When the initial uptake of methoxo(methyl)bis(methylcyclopentadienyl)hafnium after the inhibitor bis(dimethylamino)dimethylsilane (100 Pa; a full layer wherever it stays) on adsorbate-free W(110) against non-crystalline Si3N4 with 4.3 NH2 and 4.3 NH per square nanometre (precursor at 10 Pa) is calculated with transition-state theory on rev-vdW-DF2//r²SCAN+rVV10 (no better than guessing on published processes) (remark: this method missed its lab check on sticking probabilities; first steps on ideal surfaces, not a film's selectivity; one patch of a glass that a learned potential made; the slab has a lower form; this approach missed its lab check on selectivity; uptake on W(110) may be too high), the log10 of the ratio of the uptake rate on W(110) to that on Si3N4 at 150 °C is -3.6, the log10 of the ratio of the uptake rate on W(110) to that on Si3N4 at 250 °C is -2.8 and the log10 of the ratio of the uptake rate on W(110) to that on Si3N4 at 350 °C is -2.2.